Calculated properties

| Compound | Symmetry | Method | Result |
|---|---|---|---|
| C$_{22}$H$_{16}$N$_{6}$O$_{10}$Zn | #2 | r2SCAN+rVV10 shifted to the HSE06 gap | refractive index in the long-wavelength limit 1.83; electronic dielectric constant 3.33; refractive index at 589 nm 1.89; double refraction at long wavelengths 0.524; birefringence (λ = 589 nm) 0.607; constringence 17 |
| Na$_{2}$MnSnI$_{6}$ | #146 | r2SCAN+U+rVV10 shifted to the HSE06 gap | refractive index in the long-wavelength limit 2.24; electronic dielectric constant 5.01; refractive index at 589 nm 2.41; double refraction at long wavelengths 0.015; birefringence (λ = 589 nm) 0.024; constringence 8.3 |
| NdTeO$_{3}$Br | #129 | r2SCAN+rVV10 shifted to the HSE06 gap | refractive index in the long-wavelength limit 2.55; electronic dielectric constant 6.52; refractive index at 589 nm 3.10; double refraction at long wavelengths 0.307; birefringence (λ = 589 nm) 0.821; E$_{onset}$ (direct absorption, α = 1/μm) 1.36 eV |
| LaMnF$_{7}$ | #14 | r2SCAN+U shifted to the HSE06 gap | refractive index in the long-wavelength limit 1.60; electronic dielectric constant 2.55; refractive index at 589 nm 1.62; double refraction at long wavelengths 0.017; birefringence (λ = 589 nm) 0.018; constringence 39 |
| Rb$_{3}$MnO$_{4}$ | #5 | r2SCAN+U shifted to the HSE06 gap | refractive index in the long-wavelength limit 1.72; electronic dielectric constant 2.97; refractive index at 589 nm 1.76; double refraction at long wavelengths 0.014; birefringence (λ = 589 nm) 0.014; constringence 24 |
| Li$_{5}$BiSi$_{2}$O$_{8}$ | #5 | r2SCAN shifted to the HSE06 gap | refractive index in the long-wavelength limit 1.80; electronic dielectric constant 3.24; refractive index at 589 nm 1.85; double refraction at long wavelengths 0.043; birefringence (λ = 589 nm) 0.050; constringence 22 |
| C$_{16}$H$_{12}$NiO$_{12}$ | #2 | r2SCAN+rVV10 shifted to the HSE06 gap | refractive index in the long-wavelength limit 1.83; electronic dielectric constant 3.33; refractive index at 589 nm 1.88; double refraction at long wavelengths 0.502; birefringence (λ = 589 nm) 0.580; constringence 19 |
| C$_{32}$H$_{26}$F$_{10}$N$_{2}$O$_{4}$ | #2 | r2SCAN+rVV10 shifted to the HSE06 gap | refractive index in the long-wavelength limit 1.68; electronic dielectric constant 2.83; refractive index at 589 nm 1.72; double refraction at long wavelengths 0.273; birefringence (λ = 589 nm) 0.304; constringence 27 |
| AlCrCl6 | C2 | r2SCAN+U+rVV10 shifted to the HSE06 gap | refractive index in the long-wavelength limit 1.88; electronic dielectric constant 3.55; refractive index at 589 nm 1.93; double refraction at long wavelengths 0.062; birefringence (λ = 589 nm) 0.073; constringence 26 |
| GaO | #44 | r2SCAN shifted to the HSE06 gap | refractive index in the long-wavelength limit 1.97; electronic dielectric constant 3.87; refractive index at 589 nm 2.05; double refraction at long wavelengths 0.186; birefringence (λ = 589 nm) 0.260; constringence 14 |
| RbRhIO6 | P312 | r2SCAN shifted to the HSE06 gap | refractive index in the long-wavelength limit 2.05; electronic dielectric constant 4.20; refractive index at 589 nm 2.39; double refraction at long wavelengths 0.328; birefringence (λ = 589 nm) 1.118; E$_{onset}$ (direct absorption, α = 1/μm) 1.89 eV |
| Sr2NiTeO6 | P21/c | r2SCAN+U shifted to the HSE06 gap | refractive index in the long-wavelength limit 1.95; electronic dielectric constant 3.79; refractive index at 589 nm 1.99; double refraction at long wavelengths 0.012; birefringence (λ = 589 nm) 0.013; constringence 33 |